With DD-PBE0 on HSE06 geometries, we obtain for a vacancy of Si next to interstitial H in diamond cubic Si (Fd-3m) (charge -1, spin 1, about C3v symmetry, nucleus: Si with 4 Si at 2.36 Å, 3.95 Å from the atom with the most spin, mean of 3 alike) (remark: the ground state is unsure; the isotropic part lacks core polarization) an isotropic hyperfine constant a(²⁹Si) of -9.48 MHz and a b(²⁹Si) (A∥ = a + 2b) of -1.57 MHz. Calculations on the fluorine-fluorine pair (F_{i}–F_{C}) in 4H-silicon carbide (4H polytype, charge +1, spin 1/2, on the quasi-cubic site of C, about C1 symmetry, nucleus: Si with 4 C at 1.89 to 1.91 Å, 3.26 Å from the atom with the most spin) with r2SCAN on HSE06 geometries (remark: probably depends on the cell's size; the isotropic part lacks core polarization) yield an isotropic hyperfine constant a(²⁹Si) of -130 MHz and a b(²⁹Si) (A∥ = a + 2b) of -0.40 MHz.